Simulation summary

- NiIn4AuSn4 (C2): PBEsol formation enthalpy -0.14 eV atom⁻¹
- GaAlBi2 (R3m), on the lattice of GaAlSb2: PET-OMat-S (machine-learned potential) bulk modulus 61 GPa
- In3BN4 (P3m1): HSE06 theoretical direct band gap 1.002 eV
- Ru2NiSi6 (Immm): MACE-MPA-0 (machine-learned potential) formation enthalpy -0.37 eV atom⁻¹
- ordered Sb2S1.5Te1.5 (Immm): LDA DOS near EF (about ±0.2 eV) 0.604 states/eV per atom
- ordered Ba0.5Sr0.5HfO3 (P4/mmm): SCAN (remark: doubtful: it includes the strain energy of another functional's geometry) formation enthalpy -3.75 eV atom⁻¹
- ordered Cd0.5Zn0.5Te (P3m1): LDA average volume per atom 29.6 A^3/atom
- MnFePt6 (Fm-3m): SevenNet-l3i5 (machine-learned potential) GH 91.00 GPa, Young's modulus (Voigt–Reuss–Hill average) 242.7 GPa, elastic stiffness c11 326.5 GPa, elastic stiffness c12 201.5 GPa, elastic stiffness c44 117.1 GPa, VRH Poisson's ratio 0.334
- MnNi4 (I4/mmm): LDA magnetization M 1.00 μB/atom; vs lab value: Ni0.8Mn0.2 (alloy): saturation moment per atom 0.43 μB (96 K, at elevated temperature, not extrapolated to 0 K, magnetization)
- Sc2Ge2O5 (P-3m1): LDA me* 0.63 m_e
- LuCd (Pm-3m), on the lattice of SmCd: r2SCAN (remark: without LO-TO splitting) highest phonon wavenumber at q = 0 (without LO–TO splitting) 64 cm-1
- CuMg (Pm-3m): AM05 (remark: without LO-TO splitting) highest phonon wavenumber at q = 0 (without LO–TO splitting) 245 cm-1
- elpasolite Cs2NaYF6 (Fm-3m): PBEsol average volume per atom 18.2 A^3/atom
- Sc4GaN5 (C2/m): PET-OMat-S (machine-learned potential) bulk modulus 192 GPa
- AgCuAl2 (R3m), -1% biaxial strain in the (11-20) plane: PBE theoretical E_gap 0.00 eV
- ordered Zr0.5Ti0.5VN2 (P2/m), +1.2% biaxial strain in the (001) plane: r2SCAN (remark: doubtful) average volume per atom 9.9 A^3/atom